Crystal; System; Functional; avg. NN distance r_NN [Å]; Distance between the outermost atomic planes [Å]; Lattice parameter a [Å]; ⟨d_NN⟩ (Ge site, 6-fold coordination) [Å]
GeSSe; sheet; DFT (PBEsol); 2.464; 2.903; 3.480; 2.480